Simulation summary

Compound, Space group, Functional, Magnetic moment per atom [μ_B/atom]
LuSc2WRu4, No. 139, r2SCAN, 0.0
TaSiAs, No. 129, r2SCAN, 0.0